Compound  Symmetry  System  Method  Remark  Defect formation energy [eV]
In2Ga4Te5Se  -  neutral Te monovacancy (site 5 of 5) in a sheet, 36-atom cell, from the pure elements  r2SCAN meta-GGA  -  2.52
rhombohedral La6Ir2PtNi  R3, #146  neutral H at an interstitial site, 30-atom cell, from the pure elements  r2SCAN+rVV10  -  -0.77
tetragonal SrNbO3  I4/mcm, #140  neutral O monovacancy (6-fold site), 40-atom cell, from the pure elements  DFT (PBEsol)  -  6.16
monoclinic H2MnAsO5  C2/c, #15  neutral O monovacancy (next to 1 As and 1 Mn), 36-atom cell, from the pure elements  r2SCAN+rVV10  not the ground state  2.74
monoclinic Hf5AlSn2  C2/c, #15  neutral Hf monovacancy (15-fold site), 32-atom cell, from the pure elements  HSE06 hybrid DFT  doubtful: it includes the strain energy of another functional's geometry  2.71
rhombohedral ScNi8Au3  R3m, #160  neutral Au monovacancy (next to 1 Au, 12 Ni and 3 Sc), 36-atom cell, from the pure elements  PET-OMat-S (machine-learned potential)  -  2.09
Rb2PdAgF6  I4/mmm  neutral F vacancy (site 2 of 2), 30-atom cell, from the pure elements  HSE06 hybrid DFT  doubtful: it includes the strain energy of another functional's geometry  1.64
trigonal Y3NiIn5  P31m, #157  neutral Y monovacancy, 27-atom cell, from the pure elements  HSE06 hybrid DFT  doubtful: it includes the strain energy of another functional's geometry  3.23
TiTe2  R-3m  neutral Te vacancy, 36-atom cell, Ti-rich  MACE-MPA-0 (machine-learned potential)  doubtful: it includes the strain energy of another functional's geometry  0.63
orthorhombic Zr4VC2N3  Imm2, #44  neutral N monovacancy (site 1 of 3), 30-atom cell, from the pure elements  PET-OMat-S (machine-learned potential)  -  2.57
tetragonal TaW5Mo2  I4/mmm, #139  neutral W monovacancy (next to 8 W), 32-atom cell, from the pure elements  r2SCAN meta-GGA  -  4.45
In3Ga4PAs6  P1  neutral Ga vacancy (site 4 of 4), 28-atom cell, from the pure elements  HSE06 hybrid DFT  doubtful: it includes the strain energy of another functional's geometry  4.20
monoclinic VAl2Cl8  C2/c, #15  neutral Al monovacancy, 44-atom cell, from the pure elements  SevenNet-0+D3(BJ) (machine-learned potential)  -  2.80
rhombohedral Y2Ru3Cu  R-3m, #166  neutral Ru monovacancy, 24-atom cell, from the pure elements  PET-OMat-S (machine-learned potential)  -  1.60
orthorhombic La5Si3O  Fmmm, #69  neutral La monovacancy (14-fold site), 36-atom cell, from the pure elements  r2SCAN meta-GGA  -  0.79
SrLaIr  P3m1  neutral La-on-Ir antisite, 27-atom cell, from the pure elements  r2SCAN+SOC  doubtful: it includes the strain energy of another functional's geometry  1.80
rhombohedral ordered ZnS0.375Se0.625  R3m, #160  neutral S monovacancy (site 1 of 3), 48-atom cell, from the pure elements  DFT (PBEsol)  -  3.69
hexagonal Mg2TaAlB8  P6/mmm, #191  neutral Al monovacancy, 48-atom cell, from the pure elements  r2SCAN meta-GGA  -  2.17
orthorhombic TiMoNi2Al4  Pmm2, #25  neutral Ni monovacancy (next to 6 Al, 4 Ni and 2 Ti), 32-atom cell, from the pure elements  BLYP  doubtful: it includes the strain energy of another functional's geometry  0.86
cubic YCu6O8  Fm-3m, #225  neutral Y monovacancy, 60-atom cell, from the pure elements  DFT-LDA  doubtful: it includes the strain energy of another functional's geometry  12.66
monoclinic Hg3Zn3S4Se2  Cm, #8  neutral Zn self-interstitial, 36-atom cell, from the pure elements  DFT-LDA  doubtful: it includes the strain energy of another functional's geometry  1.38
monoclinic PdAu  C2/m, #12  neutral Au-on-Pd antisite, 36-atom cell, Au-rich  PET-OMat-S (machine-learned potential)  -  -0.26
tetragonal La4Ag2O  I4/mmm, #139  neutral H at an interstitial site, 35-atom cell, from the pure elements  r2SCAN meta-GGA  -  -0.61
BaNi3Zn2  P6/mmm  neutral Zn vacancy, 36-atom cell, from the pure elements  MS-PBEl  doubtful: it includes the strain energy of another functional's geometry  1.57